Computed values

* OSG network (SiCOH) of composition Si27C18O45H54 with 1.5 silicon atoms per CH3 group, reaction Si-CH3 + NH3 → Si-NH2 + CH4 of one molecule with one Si-CH3 bond, for one representative 1.83 Å Si–C bond, attacked Si coordinated by 3 O and 1 C, leaving C by 3 H and 1 Si, at 108°, 111° and 113° to the breaking bond: r²SCAN on r²SCAN+rVV10 geometries (remark: the same calculation in r2SCAN+rVV10 missed its lab check on reaction energies; the glass is a bond-switching model) ΔEr (free gas + empty glass → reacted glass + free gaseous byproduct, < 0 if favorable) -0.81 eV
* the reaction SiHI3* → SiHI2* + I* on Si-terminated NbSi2(10-12): RPBE//rev-vdW-DF2 (remark: not checked against measurements; an adsorbate has partly split) energy change of the surface reaction, each species adsorbed on its own -0.88 eV
* reaction CNH2* → NH2* + C* on Si-terminated hexagonal MoSi2(10-11): RPBE//rev-vdW-DF2 (remark: not checked against measurements) energy change of the surface reaction, each species adsorbed on its own -0.80 eV
* SiFI* decomposition to SiI* + F* on the Si termination of C49-TiSi2(021) in the a < c < b cell setting: r²SCAN+rVV10//rev-vdW-DF2 (remark: not checked against measurements) energy change of the surface reaction, each species adsorbed on its own -0.23 eV
* decomposition of Al(CH3CH(CH2)CH3)2* to Al(CH3CH(CH2)CH3)* and CH3CH(CH2)CH3* on the Al/Ni-terminated (110) surface of NiAl: RPBE//rev-vdW-DF2 (remark: this method puts whole depositions too far uphill) energy change of the surface reaction, each species adsorbed on its own 0.24 eV
* formation of cyclo[CH2CH2CH2CH2CH]* and H* from cyclo[CH2CH2CH2CH2CH2]* on the Ru(10-11) facet: optB88-vdW//rev-vdW-DF2 (remark: not checked against measurements) energy change of the surface reaction, each species adsorbed on its own -0.23 eV
* methylated a-SiO2 slab modeling SiOCH, bearing 2.8 Si-CH3 groups and 1.4 OH groups per nm², reaction O-H* + AlH3(NMe3) → O-AlH2(NMe3)* + H2 (AlH3(NMe3) = trihydrido(trimethylamine)aluminium), lateral cell area: 1.45 nm²: r²SCAN+rVV10 (remark: not checked against measurements; one patch of a glass that a learned potential made; the slab may have a lower form) reaction energy from the separated reactants to the adsorbed products -2.01 eV, overall energy change of reaction from isolated reactants to isolated products -1.98 eV, ΔE_des (gaseous product) 0.04 eV
* TiN(100) (clean surface), reaction Ru(chd)(CO)3 → Ru(chd)(CO)2* + CO* (Ru(chd)(CO)3 = tricarbonyl(1,3-cyclohexadiene)ruthenium), lateral cell area: 1.16 nm²: r²SCAN+rVV10 (remark: not checked against measurements) energy of the adsorbed products relative to the separated reactants, with surface annealing -1.57 eV
* CHNH2* → NH2* + CH* on the Mo/N-terminated β-Mo2N(001) surface: RPBE//rev-vdW-DF2 (remark: not checked against measurements) energy change of the surface reaction, each species adsorbed on its own -1.21 eV
* Si(CH3)2* fragmentation step giving SiCH3* + CH3* on an W(110) slab: optB88-vdW//rev-vdW-DF2 (remark: not checked against measurements) energy change of the surface reaction, each species adsorbed on its own -0.92 eV
* reaction step from Al(CH3)3Cl* and MoO2Cl* to Al(CH3)2Cl* and MoO2(CH3)Cl* on the Mo(110) facet: r²SCAN+rVV10//rev-vdW-DF2 (remark: this method puts whole depositions too far uphill; a pose with a barely broken bond is lower) energy change of the surface reaction, each species adsorbed on its own -1.06 eV
* reaction Al(N(CH3)2)(Cp)* → Al(N(CH3)2)* + (Cp)* on Al-terminated Al3Ta(110): r²SCAN+rVV10//rev-vdW-DF2 (remark: this method puts whole depositions too far uphill) energy change of the surface reaction, each species adsorbed on its own 0.80 eV
* amorphous InGaZnO4 with 6.9×10¹⁴ OH/cm², reaction [C6H6N]* + HfCl4 → Cl* + [C6H6N]HfCl3 at a full inhibitor layer of aniline (bound by aniline + OH* → C6H6N* + H2O; 4.3 per nm²), less one molecule per cell,, lateral cell area: 1.16 nm²: rev-vdW-DF2//r²SCAN+rVV10 (remark: not checked against measurements; one patch of a glass that a learned potential made; the slab has a lower form) reaction energy from the separated reactants to the adsorbed products -0.32 eV
* reaction cyclo[C(CH3)(SiH)CHCHCHCH]* → (MeCp)* + SiH* on Sc/Si-terminated ScSi(010) (axes c < a < b): r²SCAN+rVV10//rev-vdW-DF2 (remark: not checked against measurements; the program warned about an electronic state) energy change of the surface reaction, each species adsorbed on its own -1.76 eV
* reaction I2* → 2 I* on Al-terminated γ-TiAl(110): r²SCAN+rVV10//rev-vdW-DF2 (remark: not checked against measurements; the slab's lower magnetic state isn't used) energy change of the surface reaction, each species adsorbed on its own -1.79 eV
* the reaction SiH3I* → SiH3* + I* on Si-terminated PtSi(011) (axes b < a < c): optB88-vdW//rev-vdW-DF2 (remark: not checked against measurements) energy change of the surface reaction, each species adsorbed on its own -1.35 eV
* decomposition of Al(CH3CH(CH2)CH3)2* to Al(CH3CH(CH2)CH3)* and CH3CH(CH2)CH3* on the Al/Sc-terminated (111) surface of Al3Sc: r²SCAN+rVV10//rev-vdW-DF2 (remark: this method puts whole depositions too far uphill) energy change of the surface reaction, each species adsorbed on its own 0.00 eV
* surface-fluorinated bixbyite In2O3(111) (F coverage: 3.4 atoms/nm²), ligand transfer F* + Si(CH3)3(NMe2) → NMe2* + SiF(CH3)3, which hands NMe2 to a top In atom (originally bonded to 3 O and 3 F), lateral cell area of 1.78 nm²: rev-vdW-DF2//r²SCAN+rVV10 (remark: not checked against measurements; the product has a lower form) ΔEr from isolated reactants to desorbed products 0.17 eV
* the reaction Ti(N(CH3)2)(Cp)* → Ti(N(CH3)2)* + (Cp)* on Al-terminated Al3Ti(110): RPBE//rev-vdW-DF2 (remark: this method puts whole depositions too far uphill; the program warned about an electronic state) energy change of the surface reaction, each species adsorbed on its own 1.36 eV
* dimerized (100) face of Si0.5Ge0.5 (2×1 reconstruction, every dimer atom singly H-terminated), reaction Ge-H* + AsH3 → Ge-AsH2* + H2, lateral cell area: 1.22 nm²: ωB97M-V//r²SCAN+rVV10 (remark: not checked against measurements; one random arrangement of the alloy) reaction energy from the separated reactants to the adsorbed products -0.49 eV, overall energy change of reaction from isolated reactants to isolated products -0.44 eV, ΔE_des (gaseous product) 0.05 eV
* hydroxylated α-Al2O3(1-102), with 4.1 terminal OH and 4.1 bridging OH per nm², etch step *Al + *OH + HBr(g) → *Al-Br + H2O(g) (HBr turning OH into H2O), lateral cell area of 1.22 nm²: ωB97M-V//r²SCAN+rVV10 (remark: not checked against measurements) ΔEr from isolated reactants to desorbed products -0.09 eV, energy of the separated products relative to the separated reactants, at the most favourable site found -0.40 eV, energy of the adsorbed products relative to the separated reactants, before desorption -1.61 eV
* Rh(cyclo-CCHCHCHCH)(CH2CHCHCH2)* → Rh(CH2CHCHCH2)* + cyclo-CCHCHCHCH* on Rh(211): r²SCAN+rVV10//rev-vdW-DF2 (remark: this method puts whole depositions too far uphill; the slab's lower magnetic state isn't used) energy change of the surface reaction, each species adsorbed on its own -0.20 eV
* loss of the CH3NC(CH3)NCH2 ligand from Co(CH3NC(CH3)NCH2)* to the Co(0001) surface, leaving Co*: rev-vdW-DF2 (remark: this method puts whole depositions too far uphill) energy change of the surface reaction, each species adsorbed on its own 0.27 eV
* elementary step SiCl4* → SiCl3* + Cl* at the Ni/Si-terminated (111) surface of NiSi: rev-vdW-DF2 (remark: not checked against measurements) energy change of the surface reaction, each species adsorbed on its own -1.53 eV
* amorphous TiO2 with 4.1×10¹⁴ OH/cm², reaction [C4H10O3P]* + Ru(tmm)(CO)3 → [C4H10O3P]Ru(tmm)(CO)2* + CO (Ru(tmm)(CO)3 = tricarbonyl(trimethylenemethane)ruthenium) at a full inhibitor layer of butylphosphonic acid (bound by BuPO3H2 + OH* → PC4H10O3* + H2O; 3.4 per nm²), less one molecule per cell,, lateral cell area: 1.46 nm²: r²SCAN+rVV10 (remark: not checked against measurements; one patch of a glass that a learned potential made; the reference layer relaxed to a lower form) overall energy change of reaction from isolated reactants to isolated products 0.98 eV
* IrAl(110), Al/Ir-terminated: cyclo[C(CHCH3)CHCHCHCH]* → cyclo[C(CHCH2)CHCHCHCH]* + H*: optB88-vdW//rev-vdW-DF2 (remark: not checked against measurements) energy change of the surface reaction, each species adsorbed on its own -0.31 eV
* splitting of adsorbed CH into C and H adatoms on Hf/N-terminated HfN(100): optB88-vdW//rev-vdW-DF2 (remark: not checked against measurements; the program warned about an electronic state) energy change of the surface reaction, each species adsorbed on its own 0.05 eV
* CH2CHCH(a) → CH2CHC(a) + H(a) on the Ir(211) facet: RPBE//rev-vdW-DF2 (remark: not checked against measurements) energy change of the surface reaction, each species adsorbed on its own -0.08 eV
* H-terminated Si(100)-(2×1), one H per surface dimer atom, reaction Si-H* + SiH3Cl → Si-SiH2Cl* + H2, lateral cell area: 1.18 nm²: r²SCAN+rVV10 (remark: not checked against measurements) reaction energy from the separated reactants to the adsorbed products -0.27 eV, overall energy change of reaction from isolated reactants to isolated products -0.22 eV, ΔE_des (gaseous product) 0.05 eV
* clean (111) surface of copper, reaction Ru(EtCp)2 → C14H17Ru* + H* (by C-H scission; Ru(EtCp)2 = bis(ethylcyclopentadienyl)ruthenium) at a full inhibitor layer of butylamine (bound by BuNH2 → C4H10N* + ½ H2; 6.1 per nm²), less one molecule per cell,, lateral cell area: 1.48 nm²: rev-vdW-DF2//r²SCAN+rVV10 (remark: not checked against measurements) reaction energy from the separated reactants to the adsorbed products 1.46 eV
* the reaction SiBr2I2* → SiBrI2* + Br* on Si-terminated TaSi2(10-12): optB88-vdW//rev-vdW-DF2 (remark: not checked against measurements) energy change of the surface reaction, each species adsorbed on its own -1.45 eV
* elementary step SiHCl2* → SiCl2* + H* at the Co/Si-terminated (110) surface of CoSi2: r²SCAN+rVV10//rev-vdW-DF2 (remark: not checked against measurements) energy change of the surface reaction, each species adsorbed on its own -0.03 eV